compound & symmetry & system & method & remark & surface energy per unit area [J/m²] \\
\hline
(11-20) trigonal Pb2SnSSe2 surface & P-3m1 & t_film = 4.2 Å & HSE06 & doubtful: it includes the strain energy of another functional's geometry & 0.1 \\
(11-20) rhombohedral B5SbAs4 surface & R3m & t_film = 6.9 Å & r2SCAN & - & 1.4 \\
(001) orthorhombic Ag2In surface & Cmcm & t_film = 7.2 Å & HSE06 & doubtful: it includes the strain energy of another functional's geometry & 0.6 \\
(10-10) trigonal Nb6CN2 surface & P-31m & t_film = 13.8 Å & rev-vdW-DF2 & doubtful: it includes the strain energy of another functional's geometry & 3.0 \\
ZnGaSnSb3 & Imm2 & (010) surface, 8.9 Å film & r2SCAN & doubtful: it includes the strain energy of another functional's geometry & 0.6 \\
(100) orthorhombic RbAuS2 surface & Cmcm & t_film = 11.4 Å & HSE06 & - & 0.2 \\
(110) monoclinic Pb2CdSeTe2 surface & C2/m & t_film = 12.5 Å & PBEsol & - & 0.2 \\
BaSc2As2 & I4/mmm & (101) surface, 8.3 Å film & SCAN+rVV10 & doubtful: it includes the strain energy of another functional's geometry & 1.0 \\
(10-10) rhombohedral Mg4Au3In surface & R-3m & t_film = 5.4 Å & PBEsol & doubtful: the cells may differ in a second way, such as a distortion that only some of them made, so their differences needn't come from the stated change & 0.8 \\
(010) monoclinic AcCN2F surface & P21/m & t_film = 6.2 Å & PBEsol & - & 0.7 \\
(001) orthorhombic HfMoGe surface & Pnma & t_film = 16.5 Å & HSE06 & doubtful: it includes the strain energy of another functional's geometry & 2.4 \\
Sc4RuAg3 & P4/mmm & (110) surface, 9.2 Å film & HSE06 & doubtful: it includes the strain energy of another functional's geometry & 1.4 \\
(100) tetragonal HfTaSi surface & P4/nmm & t_film = 11.3 Å & rev-vdW-DF2 & doubtful: it includes the strain energy of another functional's geometry & 2.7 \\
(100) orthorhombic ordered Cd0.2Hg0.8S0.2Te0.8 surface & Imm2 & t_film = 9.0 Å & GAM & doubtful: it includes the strain energy of another functional's geometry & 0.1 \\
(10-10) rhombohedral CdSn3Se4 surface & R-3m & t_film = 6.0 Å & r2SCAN & doubtful: it includes the strain energy of another functional's geometry & 0.3 \\
(110) tetragonal Hf5Co4Zn surface & P4/mmm & t_film = 4.4 Å & HSE06 & doubtful: it includes the strain energy of another functional's geometry & 2.2 \\
(110) tetragonal Ta2Ru3 surface & I4/mmm & t_film = 4.5 Å & LDA & doubtful: it includes the strain energy of another functional's geometry & 2.7 \\
CsAlTe2 & C2/c & (100) surface, 11.1 Å film & r2SCAN & - & 0.2 \\
(010) monoclinic ZrTiN surface & C2/m & t_film = 4.7 Å & HSE06 & doubtful: it includes the strain energy of another functional's geometry & 2.3 \\
(11-20) trigonal BaFeO6I surface & P312 & t_film = 7.9 Å & r2SCAN+rVV10 & not the ground state & 1.0 \\
(100) tetragonal Sc2RuZn4 surface & P4/nmm & t_film = 13.4 Å & r2SCAN+SOC & doubtful: it includes the strain energy of another functional's geometry & 1.6 \\
(010) monoclinic Fr2Na3I5 surface & C2/m & t_film = 7.4 Å & PET-MAD-S 1.6 (machine-learned potential) & - & 0.2 \\
(001) monoclinic In5Sn2 surface & C2/m & t_film = 14.7 Å & PET-OMAD-S (machine-learned potential) & - & 0.5 \\
(0001) trigonal Au7Ag2 surface & P-31m & t_film = 14.2 Å & HSE06 & doubtful: it includes the strain energy of another functional's geometry & 0.7 \\
(010) monoclinic CsHgFCl2 surface & P21/m & t_film = 4.5 Å & HSE06 & doubtful: it includes the strain energy of another functional's geometry & 0.1 \\
TaVCrC2 & R3m & (11-20) surface, 7.4 Å film & PBEsol & - & 3.4 \\
(100) orthorhombic ordered Ga0.4Al0.6As0.6Sb0.4 surface & Imm2 & t_film = 8.3 Å & PBEsol & - & 0.7 \\
(10-10) NiAs-type MgSe surface & P63/mmc & t_film = 10.0 Å & r2SCAN & - & 0.7 \\
(010) monoclinic Mn2TiS4 surface & Cm & t_film = 6.4 Å & HSE06 & doubtful: it includes the strain energy of another functional's geometry & 0.0 \\
(001) tetragonal Ag4Al3 surface & I4/mmm & t_film = 13.9 Å & EAM (force field) & - & 1.1 \\
(11-20) rhombohedral ScMoO2 surface & R-3m & t_film = 9.1 Å & r2SCAN & doubtful: a missing or small moment may come from starting with too little spin, or none & 0.5 \\
(100) tetragonal BaAg4Sb2 surface & P42/mnm & t_film = 12.7 Å & PET-OMAD-S (machine-learned potential) & - & 0.5 \\